Computed values

a single W adatom on Pt(111) under 1.5% of biaxial compression was studied in RPBE (remark: not checked against measurements), where its hopping diffusion barrier in the easiest direction equals 0.264 eV and its barrier for exchange with a surface atom equals 0.794 eV. Within RPBE, an adsorbed Na monomer on Ru(0001) with a complete H adlayer occupying the threefold fcc sites (remark: the same calculation in r2SCAN+rVV10 missed its lab check on barriers) is found to have a hopping diffusion barrier in the easiest direction of 0.099 eV. Within rev-vdW-DF2, an isolated S adatom on the clean (010) surface of NiSi (space group Pnma, shortest axis b) (remark: the same calculation in r2SCAN+rVV10 missed its lab check on barriers; probably depends on the cell's size; the thin slab distorts; the surface is metastable, as it has a lower form) is found to have a hopping diffusion barrier in the easiest direction of 0.625 eV and a hopping diffusion barrier in the second easiest direction of 1.317 eV. one Os atom adsorbed on O-covered TiN(111) (1 ML O at the positions of the next N plane) was studied in r2SCAN+rVV10 (remark: this method missed its lab check on barriers; the adatom is metastable, as it's lower once it enters or rearranges the surface; an idealized termination), where its hopping diffusion barrier in the easiest direction equals 0.789 eV. N/α-quartz SiO₂(0001) (single adatom, bare siloxane-terminated surface) was studied in HSE06//r2SCAN+rVV10 (remark: the same calculation in r2SCAN+rVV10 missed its lab check on barriers; the adatom is metastable, as it's lower once it enters or rearranges the surface), where its hopping diffusion barrier in the easiest direction equals 0.001 eV. Within GGA-PBEsol, one hafnium atom adsorbed on a 1T-phase ZrS₂ monolayer (remark: the same calculation in r2SCAN+rVV10 missed its lab check on barriers) is found to have a hopping diffusion barrier in the easiest direction of 0.987 eV. Within RPBE, a single Y adatom on W(110) (remark: the same calculation in r2SCAN+rVV10 missed its lab check on barriers) is found to have a hopping diffusion barrier in the easiest direction of 0.286 eV. a single aluminum adatom on aluminum (111) with chromium on a quarter of the top-layer lattice sites was studied in RPBE (remark: not checked against measurements; the added element's arrangement is assumed), where its hopping diffusion barrier in the easiest direction equals 0.133 eV and its barrier for exchange with a surface atom equals 0.352 eV. Within r2SCAN+rVV10, a single Au adatom on bare InAs(110) (remark: this method missed its lab check on barriers; the adatom is metastable, as it's lower once it enters or rearranges the surface; the program warned about an electronic state) is found to have a hopping diffusion barrier in the easiest direction of 0.126 eV. a lone Ge ad-atom on Cu(110) was studied in RPBE (remark: the same calculation in r2SCAN+rVV10 missed its lab check on barriers), where its hopping diffusion barrier in the easiest direction equals 0.270 eV, its hopping diffusion barrier in the second easiest direction equals 1.185 eV and its barrier for exchange with a surface atom equals 0.327 eV. Within GGA-PBEsol, a lone Co adatom on biaxially stretched graphene (1.5% tensile strain) (remark: the same calculation in r2SCAN+rVV10 missed its lab check on barriers; functionals disagree on its spin) is found to have a hopping diffusion barrier in the easiest direction of 0.697 eV. a lone Y ad-atom on Rh(111) was studied in RPBE (remark: the same calculation in r2SCAN+rVV10 missed its lab check on barriers), where its hopping diffusion barrier in the easiest direction equals 0.162 eV. a lone Ti ad-atom on Zr(0001) was studied in RPBE (remark: the same calculation in r2SCAN+rVV10 missed its lab check on barriers; the slab's magnetism may be an artefact), where its hopping diffusion barrier in the easiest direction equals 0.003 eV. Within GGA-PBEsol, one adsorbed Cr atom on the bare (101̄0) surface of GaN (remark: the same calculation in r2SCAN+rVV10 missed its lab check on barriers; the adatom is metastable, as it's lower once it enters or rearranges the surface; assumes that the spin changes freely along the path) is found to have a hopping diffusion barrier in the easiest direction of 0.358 eV and a hopping diffusion barrier in the second easiest direction of 1.369 eV. Within r2SCAN+rVV10, Co/Ag(2 ML)/Mo(110) (single adatom, pseudomorphic film) (remark: not checked against measurements; a lower site may have been missed; a lower route may have been missed; probably depends on the cell's size; the added element's arrangement is assumed) is found to have a hopping diffusion barrier in the easiest direction of 0.331 eV. a lone molybdenum atom on cobalt (0001) carrying 25% of a monolayer of iodine was studied in r2SCAN+rVV10 (remark: not checked against measurements; the adatom is metastable, as it's lower once it enters or rearranges the surface; it may sink or react before it hops; it has partly or wholly broken a bond of the surface; functionals disagree on its spin; the added element's arrangement is assumed), where its hopping diffusion barrier in the easiest direction equals 0.361 eV. Within RPBE, a single Si adatom on Ta(100) (remark: the same calculation in r2SCAN+rVV10 missed its lab check on barriers) is found to have a hopping diffusion barrier in the easiest direction of 2.212 eV and a barrier for exchange with a surface atom of 2.344 eV. Within r2SCAN+rVV10, a lone In ad-atom on Au(100) (remark: this method missed its lab check on barriers) is found to have a hopping diffusion barrier in the easiest direction of 0.426 eV and a barrier for exchange with a surface atom of 0.283 eV. Within HSE06//r2SCAN+rVV10, a single Ge adatom on 1L-MoSe₂ (remark: the same calculation in r2SCAN+rVV10 missed its lab check on barriers; functionals disagree on its spin) is found to have a hopping diffusion barrier in the easiest direction of 0.198 eV. a single Al adatom on bare rutile TiO2(110) was studied in HSE06//r2SCAN+rVV10 (remark: the same calculation in r2SCAN+rVV10 missed its lab check on barriers; the adatom is metastable, as it's lower once it enters or rearranges the surface; the program warned about an electronic state; may depend on the cell and k-mesh; depends on the slab's thickness), where its hopping diffusion barrier in the easiest direction equals 0.233 eV and its hopping diffusion barrier in the second easiest direction equals 1.477 eV. Within r2SCAN+rVV10, a single Zn atom adsorbed on the pristine β-Si₃N₄(0001) surface (remark: this method missed its lab check on barriers; a lower route may have been missed; the adatom is metastable, as it's lower once it enters or rearranges the surface; it may sink or react before it hops; it lies within the top layers, so is no ordinary adatom; relaxed in another spin state, of nearly the same energy; assumes that the spin changes freely along the path; the surface is metastable, as it has a lower form) is found to have a hopping diffusion barrier in the easiest direction of 1.524 eV. one sodium atom adsorbed on a 1T-phase PtSe₂ monolayer was studied in GGA-PBEsol (remark: the same calculation in r2SCAN+rVV10 missed its lab check on barriers), where its hopping diffusion barrier in the easiest direction equals 0.098 eV. a lone Si ad-atom on Nb(110) was studied in RPBE (remark: the same calculation in r2SCAN+rVV10 missed its lab check on barriers), where its hopping diffusion barrier in the easiest direction equals 0.500 eV. V/Pd(100) (single adatom) was studied in GGA-PBEsol (remark: the same calculation in r2SCAN+rVV10 missed its lab check on barriers; the adatom is metastable, as it's lower once it enters or rearranges the surface), where its hopping diffusion barrier in the easiest direction equals 1.603 eV and its barrier for exchange with a surface atom equals 0.209 eV. Within r2SCAN+rVV10, a lone Y ad-atom on Ir(111) (remark: this method missed its lab check on barriers) is found to have a hopping diffusion barrier in the easiest direction of 0.249 eV. a single Nb adatom on Ti(0001) was studied in r2SCAN+rVV10 (remark: this method missed its lab check on barriers; functionals disagree on its spin), where its hopping diffusion barrier in the easiest direction equals 0.032 eV. one adsorbed Mg atom on the bare (110) surface of NiAl was studied in rev-vdW-DF2 (remark: the same calculation in r2SCAN+rVV10 missed its lab check on barriers), where its hopping diffusion barrier in the easiest direction equals 0.250 eV and its hopping diffusion barrier in the second easiest direction equals 0.506 eV. a single S adatom on Re(0001) was studied in RPBE (remark: the same calculation in r2SCAN+rVV10 missed its lab check on barriers), where its hopping diffusion barrier in the easiest direction equals 0.487 eV. a single Ru adatom on monolayer h-BN under 3% of biaxial tension was studied in rev-vdW-DF2 (remark: the same calculation in r2SCAN+rVV10 missed its lab check on barriers), where its hopping diffusion barrier in the easiest direction equals 0.426 eV. Within rev-vdW-DF2, a single Fe adatom on bare TiC(100) (remark: the same calculation in r2SCAN+rVV10 missed its lab check on barriers) is found to have a hopping diffusion barrier in the easiest direction of 0.284 eV. an isolated Fe adatom on Cl-passivated Si(111) with one Cl per top-layer Si atom was studied in rev-vdW-DF2 (remark: the same calculation in r2SCAN+rVV10 missed its lab check on barriers; the adatom is metastable, as it's lower once it enters or rearranges the surface; it may sink or react before it hops), where its hopping diffusion barrier in the easiest direction equals 0.741 eV. a lone Ta ad-atom on Fe(100) was studied in r2SCAN+rVV10 (remark: this method missed its lab check on barriers), where its hopping diffusion barrier in the easiest direction equals 0.616 eV and its barrier for exchange with a surface atom equals 0.782 eV.